First-principles data

Rh$_4$VTa$_3$ (I4/mmm, #139); GGA-PBEsol; E$_f$ -0.44 eV per atom